GGA-PBEsol predicts that a titanium dopant on a manganese site (Ti_Mn) (site 1 of 5) in Mn14FeCo in P4/mmm, no. 123 (sublattice concentration 1/28) (remark: doubtful) has an average DOS within approximately ±0.4 eV of the Fermi level of 1.296 states/eV per atom, a spin polarization ratio near the Fermi energy of 3.36 %, a M_tot per cell of 3.094 μ_B and a maximum spin magnetic moment on a single atom of 1.389 μ_B.